Calculated properties

CuAgCdSnS2Se2 (P1) by PET-OMat-S (machine-learned potential) => Hill shear modulus 17.45 GPa, isotropic Young's modulus in the Voigt–Reuss–Hill (VRH) scheme 47.10 GPa, maximum phonon frequency at Γ (simulation cell) 299.1 1/cm, E_mix (ref. Ag2CdSnS2Se2 and Cu2CdSnS2Se2, both C2) -0.757 meV/atom, polycrystalline Poisson's ratio ν (Hill average) 0.349, polycrystalline longitudinal sound velocity 3.821 km/s
RbTaSI4 (C2) by rVV10 => Hill shear modulus 10.47 GPa, isotropic Young's modulus in the Voigt–Reuss–Hill (VRH) scheme 26.11 GPa, polycrystalline Poisson's ratio ν (Hill average) 0.247, polycrystalline longitudinal sound velocity 2.458 km/s, polycrystalline transverse sound velocity 1.425 km/s
TlCd2BO3BrCl (R3) by PBEsol => Hill shear modulus 8.08 GPa, isotropic Young's modulus in the Voigt–Reuss–Hill (VRH) scheme 21.99 GPa, single-crystal elastic constant C11 60.80 GPa, single-crystal elastic constant C12 27.72 GPa, single-crystal elastic constant C13 18.44 GPa
RbGeP (R3m) by PET-OMAD-S (machine-learned potential) => Hill shear modulus 23.08 GPa, isotropic Young's modulus in the Voigt–Reuss–Hill (VRH) scheme 56.91 GPa, single-crystal elastic constant C11 70.17 GPa, single-crystal elastic constant C12 19.66 GPa, single-crystal elastic constant C13 16.63 GPa, single-crystal elastic constant C33 73.21 GPa